Simulation summary

Calculations on an In atom (bonded to 5 O at 2.07 to 2.22 Å) in underdense amorphous InGaZnO4 of density 4.75 g/cm³ (undefected host, quenched structure no. 4) with LAK on r2SCAN geometries (remark: such values missed their lab check, which had only other elements; a learned potential made the glass) yield a ¹¹⁵In NMR quadrupolar coupling parameter C_Q of 208 MHz.